Calculated properties

With rev-vdW-DF2, we obtain for the Ru(0001) surface reaction Ru(acac)3* → Ru(CH3C(O)CHC(CH2)O)(acac)2* + H* (acac: acetylacetonate) (remark: this method missed its lab check) an energy of the transition state relative to the gas-phase reactant of -3.06 eV. Calculations on the reaction MoF5* → MoF4* + F* on Mo(110) precovered with 23.2 B per nm² (1.12 nm² cell) with RPBE//rev-vdW-DF2 (remark: the saddle has no imaginary mode on a rigid slab) yield an energy of the transition state relative to the gas-phase reactant of -0.91 eV and an energy of the transition state less that on the clean surface, both relative to the gas of 1.58 eV. With r²SCAN+rVV10//rev-vdW-DF2, we obtain for the reaction Rh(acac)3* → Rh(CH3C(O)CHC(CH2)O)(acac)2* + H* on Rh(111) precovered with 5.1 O per nm² (1.57 nm² cell, acac: acetylacetonate) (remark: the same calculation in rev-vdW-DF2 missed its lab check on clean surfaces' barriers; any barrier to entering the layer is left out; the slab's lower magnetic state isn't used) an energy of the transition state relative to the gas-phase reactant of -2.28 eV.